SCAN+rVV10 predicts that N_O (site 3 of 6) in Mg3InAlO6 (magnesium indium aluminum oxide) [R3m] (1 out of 18) has a net spin moment of the cell of 1 μB and a largest spin moment on one atom of 0.555 μB.
DFT-PBEsol gives V_Mg[0] in magnesium hafnate (MgHfO3) [R-3] (simulation box of 70 atoms) a net spin moment of the cell of 2 μB and a largest spin moment on one atom of 0.216 μB.